PbWS2Se2 (Cm)
functional: rVV10
calculated density: 6.658 g/cm³
average distance from each atom to its closest neighbor: 2.521 Å
lattice parameter a: 13.32 Å
b lattice parameter: 3.541 Å
unit cell dimension c: 7.332 Å
conventional-cell β: 117.9 deg

SnMgO2 (P21/m)
functional: PBE+D3(BJ)
calculated density: 4.606 g/cm³
average distance from each atom to its closest neighbor: 2.041 Å
lattice parameter a: 4.934 Å
b lattice parameter: 3.516 Å
unit cell dimension c: 7.435 Å
conventional-cell β: 101.9 deg

ZnO (F-43m)
functional: DFT-PBEsol
calculated density: 5.735 g/cm³
average distance from each atom to its closest neighbor: 1.971 Å
lattice parameter a: 4.551 Å
average O-site bond length (4 nearest neighbors): 1.971 Å
measured: a = 4.47 Å (zinc-blende); ZnO (zincite, P63mc): density 5.66 g/cm³ (293 K)

TiNiP2S6 (C2)
functional: rev-vdW-DF2
calculated density: 3.146 g/cm³
average distance from each atom to its closest neighbor: 2.111 Å
lattice parameter a: 5.632 Å
b lattice parameter: 10.72 Å
unit cell dimension c: 6.533 Å
conventional-cell β: 105.1 deg

PbAl2ZrO6 (R32)
functional: DFT-PBEsol
calculated density: 7.148 g/cm³
average distance from each atom to its closest neighbor: 1.971 Å
lattice parameter a: 5.294 Å
unit cell dimension c: 12.87 Å
average Pb-site bond length (3 nearest neighbors): 2.396 Å

LaLuY2O6 (I-42m)
functional: DFT-r2SCAN
calculated density: 6.639 g/cm³
average distance from each atom to its closest neighbor: 2.236 Å
lattice parameter a: 5.905 Å
unit cell dimension c: 8.431 Å
average Y-site bond length (6 nearest neighbors): 2.198 Å

MgBeSe2 (R-3m)
functional: DFT-PBEsol
calculated density: 4.601 g/cm³
average distance from each atom to its closest neighbor: 2.535 Å
lattice parameter a: 3.630 Å
unit cell dimension c: 18.15 Å
average Be-site bond length (6 nearest neighbors): 2.482 Å

KScHf2O6 (I-42m)
functional: DFT-r2SCAN
calculated density: 7.062 g/cm³
average distance from each atom to its closest neighbor: 2.150 Å
lattice parameter a: 5.542 Å
unit cell dimension c: 8.223 Å
average Sc-site bond length (4 nearest neighbors): 2.145 Å